Simulation summary

formula  symmetry  case  method  result
Ni4Sn5Ge3  P-43m, cubic  +2.4% uniaxial strain along [001], other dimensions held  DFT-LDA  density of states within about 0.4 eV of the Fermi level 0.373 states/eV per atom; energy relative to the unstrained cell 5.126 meV/atom; uniaxial stress, positive in tension 3.914 GPa
ZrPdZnIn  Imm2, orthorhombic  -  r2SCAN meta-GGA  density of states within about 0.4 eV of the Fermi level 0.349 states/eV per atom; highest zone-centre vibration of the computed cell 201.2 cm⁻¹
aluminium  R-3m, rhombohedral  -  SG4  density of states within about 0.4 eV of the Fermi level 0.390 states/eV per atom; highest zone-centre vibration of the computed cell 282.2 cm⁻¹
Pt3Au6ZnHg2  Cmm2  -1% biaxial strain in the (100) plane  HSE06 hybrid DFT  density of states within about 0.4 eV of the Fermi level 0.247 states/eV per atom; mean in-plane stress, positive in tension -1.252 GPa